First-principles data

With PBEsol, we obtain for Rb2TlI3 [Immm] (-1.5% biaxial strain in the (001) plane) a volume per atom of 45.1 Å³ per atom.